DFT results

Q: What does SevenNet-0+D3(BJ) (machine-learned potential) give for a 2D form of BiSbSe2Te (P2/m) (N = 2 layers)?
A: The energy of cleavage is 0.47 J m⁻².

Q: What does PBE+D3(BJ) give for a sheet of VSSe (P63mc) (1 layer)?
A: The energy of cleavage is 0.57 J m⁻².

Task: estimate the PBE+D3(BJ) result for a 2D form of In6TeSSe4 (Cm) (N = 2 layers).
Answer: energy of cleavage 0.55 J m⁻²

Task: estimate the PBEsol+D3 result for a sheet of ZnBi2Se4 (R-3m) (2 layers).
Answer: energy of cleavage 0.54 J m⁻²